Simulation summary

According to HSE06, a neutral oxygen vacancy defect (3-fold site) in AmRbCO5 (P63/mmc, hexagonal) (48-atom supercell) has a net spin magnetisation per cell of 24 Bohr magnetons and a max. atomic spin moment m_s of 3.466 Bohr magnetons.